Simulation summary

We ran DFT-r2SCAN on Ca2PtO4 in Pbam and found that its incompressibility is 132 GPa.